Simulation summary

When MnIn2S2Se2 (C2) (120° spin spiral) is calculated with DFT-PBEsol, the average nearest-neighbor distance is 2.442 angstrom.
When Ba2OSe (P4/nmm) is calculated with DFT-HSE06 (remark: doubtful: two programs disagree under PBEsol), the average nearest-neighbor distance is 2.729 angstrom and the length of lattice vector c is 9.727 angstrom.
When K2TaCl6 (Fm-3m) (+1% biaxial strain in the (110) plane, other dimensions held) is calculated with DFT-r2SCAN, the average nearest-neighbor distance is 2.646 angstrom, the smallest first-neighbour distance of potassium is 3.491 angstrom and the d_max from K to its first coordination shell is 3.526 angstrom.
When chalcopyrite CuAlSe2 (I-42d) (+1% uniaxial strain along [001], other dimensions held) is calculated with DFT-HSE06, the average nearest-neighbor distance is 2.418 angstrom, the smallest first-neighbour distance of copper is 2.454 angstrom and the d_max from Cu to its first coordination shell is 2.454 angstrom.
We ran DFT-PBEsol on Ti5Mn3 (P4/mmm) (on the lattice of Zr5Mn3) (remark: doubtful) and found that its average nearest-neighbor distance is 2.643 angstrom and its average Ti-site bond length (first coordination sphere) is 2.922 angstrom.
When MgSnP2O8 (C2/m) (+1% biaxial strain in the (010) plane, other dimensions held) is calculated with DFT-r2SCAN, the average nearest-neighbor distance is 1.605 angstrom, the smallest first-neighbour distance of magnesium is 1.963 angstrom and the d_max from Mg to its first coordination shell is 2.226 angstrom.
We ran DFT-PBEsol on Pt2Cu4Al (R3m) (at the lattice parameters of Ni2Cu4Al) and found that its average nearest-neighbor distance is 2.440 angstrom and its average Pt-site bond length (12 nearest neighbors) is 2.623 angstrom.
We ran DFT-r2SCAN on Al2PSb (P3m1) (on the lattice of Ga2PSb) and found that its average nearest-neighbor distance is 2.454 angstrom and its average Al-site bond length (4 nearest neighbors) is 2.517 angstrom.
We ran DFT-PBEsol on BaNdV2O5 (P4/mmm) (at the lattice parameters of BaNdMn2O5) and found that its average nearest-neighbor distance is 2.113 angstrom and its average V-site bond length (5 nearest neighbors) is 1.969 angstrom.
When Co4AgRu5 (P4/mmm) (+2% strain along [100], no Poisson relaxation) is calculated with DFT-PBEsol, the average nearest-neighbor distance is 2.533 angstrom, the smallest first-neighbour distance of silver is 2.593 angstrom and the d_max from Ag to its first coordination shell is 2.891 angstrom.
We ran DFT-r2SCAN on In2Al5P3Bi4 (R3m) (at the lattice parameters of In2Al5P3Sb4) and found that its average nearest-neighbor distance is 2.531 angstrom and its average Bi-site bond length (4 nearest neighbors) is 2.687 angstrom.
We ran DFT-r2SCAN on CaCo2Ge2 (I4/mmm) (on the lattice of CaCo2Sn2) and found that its average nearest-neighbor distance is 2.569 angstrom and its average Ge-site bond length (4 nearest neighbors) is 2.350 angstrom.
When alpha-Ta2C (P-3m1) (shear strain of +3.38% between the [1-100] and [0001] directions) is calculated with DFT-r2SCAN, the average nearest-neighbor distance is 2.186 angstrom, the smallest first-neighbour distance of tantalum is 2.186 angstrom and the d_max from Ta to its first coordination shell is 2.202 angstrom.
We ran DFT-PBEsol on BaPdRuGe2 (I-4m2) (on the lattice of CaPdRuGe2) and found that its average nearest-neighbor distance is 2.582 angstrom and its average Ba-site bond length (16 nearest neighbors) is 3.273 angstrom.
We ran DFT-PBEsol on Cd3PdGa3Sn2 (P-62m) (at the lattice parameters of Mg3PdGa3Sn2) and found that its average nearest-neighbor distance is 2.697 angstrom and its average Cd-site bond length (first coordination sphere) is 2.716 angstrom.
When LuHO2 (P21/m) (on the lattice of DyHO2) is calculated with DFT-PBEsol, the average nearest-neighbor distance is 1.608 angstrom and the average Lu-site bond length (7 nearest neighbors) is 2.318 angstrom.
We ran r2SCAN+D3(BJ) on V3SSe5 (Cm) (on the lattice of Mo3SSe5) and found that its average nearest-neighbor distance is 2.437 angstrom and its average V-site bond length (6 nearest neighbors) is 2.463 angstrom.
When CaAl2As2 (R-3m) (shear strain of +3.6% between the [1-100] and [11-20] directions) is calculated with DFT-HSE06, the average nearest-neighbor distance is 2.590 angstrom, the smallest first-neighbour distance of calcium is 2.972 angstrom and the d_max from Ca to its first coordination shell is 3.040 angstrom.
We ran DFT-r2SCAN on Zr4O2SbS (P-6m2) (shear strain of +0.75% between the [0001] and [1-100] directions) and found that its average nearest-neighbor distance is 2.422 angstrom, its smallest first-neighbour distance of antimony is 2.950 angstrom and its d_max from Sb to its first coordination shell is 2.974 angstrom.
We ran HSE06+D3 on IrSi4O10 (P4/ncc) (at the lattice parameters of CoSi4O10) and found that its average nearest-neighbor distance is 1.622 angstrom and its average Ir-site bond length (4 nearest neighbors) is 1.876 angstrom.
We ran DFT-r2SCAN on Ti5MoCu4 (P4/mmm) (on the lattice of Ti5MoRu4) and found that its average nearest-neighbor distance is 2.662 angstrom and its average Cu-site bond length (8 nearest neighbors) is 2.674 angstrom.
We ran DFT-r2SCAN on Ca2LaInSi (I4mm) (-1.5% biaxial strain in the (001) plane, other dimensions held) and found that its average nearest-neighbor distance is 2.937 angstrom, its smallest first-neighbour distance of indium is 2.602 angstrom and its d_max from In to its first coordination shell is 2.602 angstrom.
We ran DFT-r2SCAN on Ta3Ru3Pd2 (Pmmm) (-2.25% biaxial strain in the (100) plane, other dimensions held) and found that its average nearest-neighbor distance is 2.683 angstrom, its smallest first-neighbour distance of tantalum is 2.636 angstrom and its d_max from Ta to its first coordination shell is 2.883 angstrom.
When CaLu3Se4 (Cmmm) (at the lattice parameters of CaLa3Se4) is calculated with DFT-PBEsol, the average nearest-neighbor distance is 2.956 angstrom and the average Lu-site bond length (6 nearest neighbors) is 2.968 angstrom.
We ran DFT-r2SCAN on AlB2-type NbB2 (P6/mmm) (shear strain of +4.5% between the [11-20] and [0001] directions) and found that its average nearest-neighbor distance is 1.993 angstrom, its smallest first-neighbour distance of boron is 1.791 angstrom and its d_max from B to its first coordination shell is 1.793 angstrom.
We ran DFT-r2SCAN on La2NTeF (C2/m) (at the lattice parameters of La2NSeF) and found that its average nearest-neighbor distance is 2.540 angstrom and its average Te-site bond length (5 nearest neighbors) is 3.260 angstrom.
When Ru4NiCu3Al8 (Amm2) (+1% biaxial strain in the (010) plane, other dimensions held) is calculated with DFT-r2SCAN, the average nearest-neighbor distance is 2.552 angstrom, the smallest first-neighbour distance of ruthenium is 2.527 angstrom and the d_max from Ru to its first coordination shell is 3.080 angstrom.
When ZnSnN2 (Pna21) (on the lattice of ZnGeN2) is calculated with DFT-r2SCAN, the average nearest-neighbor distance is 1.930 angstrom and the average Sn-site bond length (4 nearest neighbors) is 1.979 angstrom.
When Co3AgCu4 (Cm) (shear strain of +1.12% between the [100] and [010] directions) is calculated with DFT-r2SCAN, the average nearest-neighbor distance is 2.449 angstrom, the smallest first-neighbour distance of cobalt is 2.346 angstrom and the d_max from Co to its first coordination shell is 2.794 angstrom.
When Sr2CdH6 (P-3m1) (at the lattice parameters of Sr2MgH6) is calculated with DFT-PBEsol, the average nearest-neighbor distance is 2.099 angstrom and the average Cd-site bond length (6 nearest neighbors) is 1.986 angstrom.
When MgHg3S2Se2 (R-3m) (at the lattice parameters of MgPb3S2Se2) is calculated with DFT-r2SCAN, the average nearest-neighbor distance is 2.930 angstrom and the average Hg-site bond length (6 nearest neighbors) is 2.995 angstrom.
We ran DFT-HSE06 on Sr2CuGaO3S (P4/nmm) (shear strain of +3.6% between the [001] and [110] directions) and found that its average nearest-neighbor distance is 2.179 angstrom, its smallest first-neighbour distance of oxygen is 1.874 angstrom and its d_max from O to its first coordination shell is 1.974 angstrom.